Experiment gives Ag (Fm-3m) a shear modulus of 29 GPa (fcc), a Young's modulus of 76 GPa (fcc, annealed), a C11 of 123 GPa, a C12 of 90 GPa (fcc, single crystal) and a C44 of 46.12 GPa (single crystal, 293 K, adiabatic). Within DFT (PBEsol), Ag (metallic silver) (space group Fm$\bar{3}$m) is found to have an avg. Fermi velocity v$_F$ of 14.14 10⁵ m/s, a modulus of rigidity (Hill average) of 35.65 GPa, an isotropic Young's modulus in the Voigt–Reuss–Hill (VRH) scheme of 97.27 GPa, an elastic modulus C$_{11}$ of 144.6 GPa, an elastic modulus C$_{12}$ of 106.7 GPa and an elastic modulus C$_{44}$ of 54.34 GPa.
AuNbCSn (space group P3m1) (at 0.5 GPa) was studied in DFT (PBE), where its avg. Fermi velocity v$_F$ equals 3.082 10⁵ m/s.
HfWSbP (space group Imm2) (+1.2% biaxial strain in the (001) plane) was studied in DFT (PBE) (remark: doubtful), where its avg. Fermi velocity v$_F$ equals 3.867 10⁵ m/s.
Within r2SCAN meta-GGA, LiVOS (space group P3m1) is found to have an avg. Fermi velocity v$_F$ of 2.555 10⁵ m/s.
V$_2$CSi (space group R$\bar{3}$m) ((0001) in-plane biaxial strain of +2.25%) was studied in DFT-LDA, where its avg. Fermi velocity v$_F$ equals 2.957 10⁵ m/s.
Within DFT-LDA, HfN (space group F-43m) (at 5 GPa) (remark: doubtful) is found to have an avg. Fermi velocity v$_F$ of 7.502 10⁵ m/s.
CaGa (space group Cmcm) was studied in DFT-LDA (remark: doubtful), where its avg. Fermi velocity v$_F$ equals 4.944 10⁵ m/s.
Within DFT (PBE), CuCoAl$_2$ (space group P4/mmm) (remark: doubtful) is found to have an avg. Fermi velocity v$_F$ of 5.984 10⁵ m/s.
Measurements on MnTe (P63/mmc) find an ordered moment of 5 μB (NiAs type, for Mn). MnTe (manganese monotelluride) (space group P6$_3$/mmc) was studied in PW91, where its avg. Fermi velocity v$_F$ equals 3.327 10⁵ m/s and its maximum site-projected spin moment equals 3.732 Bohr magnetons.
cubic tantalum(III) nitride was studied in rSCAN, where its avg. Fermi velocity v$_F$ equals 10.36 10⁵ m/s.
Within MS2, SnAsGe2 (space group Pmm2) (at 4 GPa) is found to have an avg. Fermi velocity v$_F$ of 9.781 10⁵ m/s.
Within DFT-LDA, HfTiN$_2$ (space group P$\bar{6}$m2) (remark: doubtful) is found to have an avg. Fermi velocity v$_F$ of 4.348 10⁵ m/s.
Within DFT-LDA, Nb$_2$PtCu (space group P4/mmm) (remark: doubtful) is found to have an avg. Fermi velocity v$_F$ of 3.049 10⁵ m/s.
AuGaSe$_2$ (space group P3m1) (at 3 GPa) was studied in DFT (PBE) (remark: doubtful), where its avg. Fermi velocity v$_F$ equals 2.901 10⁵ m/s.
S (elemental sulfur) (space group C2/m) was studied in PBE+D3(BJ), where its avg. Fermi velocity v$_F$ equals 4.595 10⁵ m/s.
ZrN (space group P63/mmc) was studied in PW91 (remark: doubtful), where its avg. Fermi velocity v$_F$ equals 4.624 10⁵ m/s.
AuCuSbBi (space group P3m1) was studied in DFT (PBE) (remark: doubtful), where its avg. Fermi velocity v$_F$ equals 8.129 10⁵ m/s.
Within DFT (PBEsol), Mg$_2$CdPb (space group F$\bar{4}$3m) (remark: doubtful) is found to have an avg. Fermi velocity v$_F$ of 8.544 10⁵ m/s.
Within DFT (PBEsol), Mo2RhPt (space group Pmm2) (remark: doubtful) is found to have an avg. Fermi velocity v$_F$ of 4.186 10⁵ m/s.
fcc indium metal was studied in DFT (PBE) (remark: doubtful), where its avg. Fermi velocity v$_F$ equals 13.78 10⁵ m/s.
Within DFT (PBE), SiGe (space group P6$_3$/mmc) is found to have an avg. Fermi velocity v$_F$ of 11.71 10⁵ m/s and an energy relative to the Cm phase of 326.1 meV atom⁻¹.
Ga$_2$NSb (space group P3m1) was studied in PBE+D3 (remark: doubtful), where its avg. Fermi velocity v$_F$ equals 5.017 10⁵ m/s.
Within DFT-LDA, BaK$_3$ (space group Fm$\bar{3}$m) (remark: doubtful) is found to have an avg. Fermi velocity v$_F$ of 4.531 10⁵ m/s.
Within LAK, B2 AlIr is found to have an avg. Fermi velocity v$_F$ of 4.788 10⁵ m/s.
hexagonal close-packed elemental tin (at 3 GPa) was studied in BLYP (remark: doubtful), where its avg. Fermi velocity v$_F$ equals 11.65 10⁵ m/s.
Within DFT-LDA, NaGaOTe (space group R3m) (at 2 GPa) (remark: doubtful) is found to have an avg. Fermi velocity v$_F$ of 4.422 10⁵ m/s.
Ga (elemental gallium) (space group Cmce) was studied in DFT (PBE) (remark: doubtful), where its avg. Fermi velocity v$_F$ equals 7.241 10⁵ m/s and its energy relative to the I$\bar{4}$3d phase equals -18.63 meV atom⁻¹.
Within DFT (PBE), InGaNSb (space group R3m) ((0001) in-plane biaxial strain of +2.4%) (remark: doubtful) is found to have an avg. Fermi velocity v$_F$ of 4.120 10⁵ m/s.
AuAg (space group Pm$\bar{3}$m) was studied in DFT (PBEsol) (remark: doubtful), where its avg. Fermi velocity v$_F$ equals 11.23 10⁵ m/s.
AgTaP2 (space group R-3m) (at 5 GPa) was studied in DFT (PBEsol), where its avg. Fermi velocity v$_F$ equals 4.055 10⁵ m/s.
B2 nickel monoaluminide (cell parameters taken from RuAl) was studied in RPBE (remark: doubtful), where its avg. Fermi velocity v$_F$ equals 6.449 10⁵ m/s.
Ta$_2$SiGe (space group Pmmm) was studied in r2SCAN meta-GGA (remark: doubtful), where its avg. Fermi velocity v$_F$ equals 7.667 10⁵ m/s.